DFT results

According to r2SCAN, silver bismuth oxide (AgBi2O4) (P4/ncc) has a √⟨u²⟩ per Cartesian component for Ag at 0 K of 0.037 Å, a √⟨u²⟩ per Cartesian component for Bi at 0 K of 0.034 Å and a √⟨u²⟩ per Cartesian component for O at 0 K of 0.061 Å.
At the r2SCAN level, potassium lithium zinc oxide (KLiZnO2) (C2/m) shows a √⟨u²⟩ per Cartesian component for K at 0 K of 0.060 Å, a √⟨u²⟩ per Cartesian component for Li at 0 K of 0.077 Å, a √⟨u²⟩ per Cartesian component for Zn at 0 K of 0.042 Å and a √⟨u²⟩ per Cartesian component for O at 0 K of 0.060 Å.
According to r2SCAN, AlSiP3 (Pnma) has a √⟨u²⟩ per Cartesian component for Al at 0 K of 0.054 Å, a √⟨u²⟩ per Cartesian component for Si at 0 K of 0.047 Å and a √⟨u²⟩ per Cartesian component for P at 0 K of 0.046 Å.
At the r2SCAN level, Al2(HPO3)3 (P63/m) shows a √⟨u²⟩ per Cartesian component for Al at 0 K of 0.047 Å, a √⟨u²⟩ per Cartesian component for H at 0 K of 0.128 Å, a √⟨u²⟩ per Cartesian component for P at 0 K of 0.042 Å and a √⟨u²⟩ per Cartesian component for O at 0 K of 0.059 Å.
According to r2SCAN, Cs2ZrO3 (Cmcm) has a √⟨u²⟩ per Cartesian component for Cs at 0 K of 0.047 Å, a √⟨u²⟩ per Cartesian component for Zr at 0 K of 0.037 Å and a √⟨u²⟩ per Cartesian component for O at 0 K of 0.069 Å.
At the r2SCAN level, scandium iridium oxide (ScIrO4) (P21/c) shows a √⟨u²⟩ per Cartesian component for Sc at 0 K of 0.042 Å, a √⟨u²⟩ per Cartesian component for Ir at 0 K of 0.025 Å and a √⟨u²⟩ per Cartesian component for O at 0 K of 0.053 Å.
According to r²SCAN+U, calcium iron fluoride (CaFeF5) (P21/c) has a √⟨u²⟩ per Cartesian component for Ca at 0 K of 0.048 Å, a √⟨u²⟩ per Cartesian component for Fe at 0 K of 0.040 Å and a √⟨u²⟩ per Cartesian component for F at 0 K of 0.070 Å.
According to r²SCAN+rVV10, bismuth tin telluride (Bi2Sn2Te5) (P-3m1) has a √⟨u²⟩ per Cartesian component for Bi at 0 K of 0.038 Å, a √⟨u²⟩ per Cartesian component for Sn at 0 K of 0.046 Å and a √⟨u²⟩ per Cartesian component for Te at 0 K of 0.042 Å.
According to r²SCAN+rVV10, BaGeSe3 (Cmce) has a √⟨u²⟩ per Cartesian component for Ba at 0 K of 0.045 Å, a √⟨u²⟩ per Cartesian component for Ge at 0 K of 0.043 Å and a √⟨u²⟩ per Cartesian component for Se at 0 K of 0.048 Å.
At the r2SCAN level, SmVO4 (I41/a) shows a √⟨u²⟩ per Cartesian component for Sm at 0 K of 0.031 Å, a √⟨u²⟩ per Cartesian component for V at 0 K of 0.037 Å and a √⟨u²⟩ per Cartesian component for O at 0 K of 0.058 Å.
According to r2SCAN, Rb5SiO4(OH) (C2/m) has a √⟨u²⟩ per Cartesian component for Rb at 0 K of 0.051 Å, a √⟨u²⟩ per Cartesian component for H at 0 K of 0.169 Å, a √⟨u²⟩ per Cartesian component for Si at 0 K of 0.046 Å and a √⟨u²⟩ per Cartesian component for O at 0 K of 0.070 Å.
According to r2SCAN, ordered Mg0.5Zn0.5Ag (Fm-3m) has a √⟨u²⟩ per Cartesian component for Mg at 0 K of 0.061 Å, a √⟨u²⟩ per Cartesian component for Ag at 0 K of 0.046 Å and a √⟨u²⟩ per Cartesian component for Zn at 0 K of 0.049 Å.
According to r2SCAN, lutetium tantalum oxide (LuTa7O19) (P-6c2) has a √⟨u²⟩ per Cartesian component for Lu at 0 K of 0.036 Å, a √⟨u²⟩ per Cartesian component for Ta at 0 K of 0.027 Å and a √⟨u²⟩ per Cartesian component for O at 0 K of 0.056 Å.
At the r2SCAN level, strontium zirconium oxide (Sr6ZrO8) (Fm-3m) shows a √⟨u²⟩ per Cartesian component for Sr at 0 K of 0.040 Å, a √⟨u²⟩ per Cartesian component for Zr at 0 K of 0.033 Å and a √⟨u²⟩ per Cartesian component for O at 0 K of 0.058 Å.
At the r²SCAN+rVV10 level, ordered BaSe0.8S0.2 (Immm) shows a √⟨u²⟩ per Cartesian component for Ba at 0 K of 0.040 Å, a √⟨u²⟩ per Cartesian component for Se at 0 K of 0.046 Å and a √⟨u²⟩ per Cartesian component for S at 0 K of 0.059 Å.
According to r²SCAN+U, magnesium zinc manganese oxide (MgZnMn2O6) (R3) has a √⟨u²⟩ per Cartesian component for Mg at 0 K of 0.049 Å, a √⟨u²⟩ per Cartesian component for Zn at 0 K of 0.041 Å, a √⟨u²⟩ per Cartesian component for Mn at 0 K of 0.034 Å and a √⟨u²⟩ per Cartesian component for O at 0 K of 0.051 Å.
According to r2SCAN, intermetallic Mg2Rh (I4/mmm) has a √⟨u²⟩ per Cartesian component for Mg at 0 K of 0.056 Å and a √⟨u²⟩ per Cartesian component for Rh at 0 K of 0.039 Å.
According to r²SCAN+rVV10, Ba2SnSe2S2 (P21/m) has a √⟨u²⟩ per Cartesian component for Ba at 0 K of 0.043 Å, a √⟨u²⟩ per Cartesian component for Sn at 0 K of 0.039 Å, a √⟨u²⟩ per Cartesian component for Se at 0 K of 0.053 Å and a √⟨u²⟩ per Cartesian component for S at 0 K of 0.056 Å.
According to r2SCAN, reidite-type HfSiO4 has a √⟨u²⟩ per Cartesian component for Hf at 0 K of 0.026 Å, a √⟨u²⟩ per Cartesian component for Si at 0 K of 0.038 Å and a √⟨u²⟩ per Cartesian component for O at 0 K of 0.049 Å.
At the r2SCAN level, LiLaTiO4 (P4/nmm) shows a √⟨u²⟩ per Cartesian component for Li at 0 K of 0.086 Å, a √⟨u²⟩ per Cartesian component for La at 0 K of 0.032 Å, a √⟨u²⟩ per Cartesian component for Ti at 0 K of 0.038 Å and a √⟨u²⟩ per Cartesian component for O at 0 K of 0.059 Å.
At the r2SCAN level, Ru2Al3 (I4/mmm) shows a √⟨u²⟩ per Cartesian component for Ru at 0 K of 0.032 Å and a √⟨u²⟩ per Cartesian component for Al at 0 K of 0.047 Å.
At the r2SCAN level, calcium copper oxide (CaCu3O4) (Pm-3n) shows a √⟨u²⟩ per Cartesian component for Ca at 0 K of 0.043 Å, a √⟨u²⟩ per Cartesian component for Cu at 0 K of 0.038 Å and a √⟨u²⟩ per Cartesian component for O at 0 K of 0.054 Å.
At the r2SCAN level, Sr7Y6SF30 (R-3) shows a √⟨u²⟩ per Cartesian component for Sr at 0 K of 0.043 Å, a √⟨u²⟩ per Cartesian component for Y at 0 K of 0.035 Å, a √⟨u²⟩ per Cartesian component for S at 0 K of 0.051 Å and a √⟨u²⟩ per Cartesian component for F at 0 K of 0.063 Å.
At the r2SCAN level, ZnAu2F8 (P21/c) shows a √⟨u²⟩ per Cartesian component for Zn at 0 K of 0.045 Å, a √⟨u²⟩ per Cartesian component for Au at 0 K of 0.035 Å and a √⟨u²⟩ per Cartesian component for F at 0 K of 0.068 Å.